Calculated properties

## amorphous Ga2O3, O atom (neighbours Ga at 1.85 Å (which has 4 O), Ga at 1.88 Å (3 O), Ga at 1.90 Å (5 O); 5.4 Å from the defect) at an O vacancy holding one H (charge 0; as H on metal; the missing O was bonded to 3 Ga; nearest metals Ga at 2.0 Å, Ga at 2.1 Å, Ga at 2.1 Å, Ga at 3.0 Å and Ga at 3.2 Å)
r²SCAN results
remark: not checked against measurements; a learned potential made the glass; this form is never the stable one in HSE06
isotropic component of the ¹⁷O hyperfine tensor: -44.5 MHz
smallest-magnitude principal value of the ¹⁷O hyperfine tensor: -34.1 MHz
intermediate-magnitude principal component of the oxygen-17 hyperfine interaction: -34.3 MHz
¹⁷O hyperfine tensor eigenvalue of greatest magnitude: -65.0 MHz

## amorphous ternary oxide containing indium and zinc in a mole ratio of 1 to 5, O atom (neighbours Zn at 2.08 Å (which has 4 O), In at 2.08 Å (5 O), In at 2.15 Å (4 O), In at 2.25 Å (5 O); 3.57 Å from the defect) at an O vacancy holding one H (charge 0; as H on metal; the missing O was bonded to 1 In and 3 Zn; nearest metals Zn at 1.9 Å, Zn at 2.2 Å, Zn at 2.2 Å, In at 2.7 Å and Zn at 3.1 Å)
r²SCAN results
remark: not checked against measurements; a learned potential made the glass; it may ionize in a larger cell; this form is never the stable one in HSE06
isotropic component of the ¹⁷O hyperfine tensor: -57.4 MHz
smallest-magnitude principal value of the ¹⁷O hyperfine tensor: -46.0 MHz
intermediate-magnitude principal component of the oxygen-17 hyperfine interaction: -46.2 MHz
¹⁷O hyperfine tensor eigenvalue of greatest magnitude: -80.1 MHz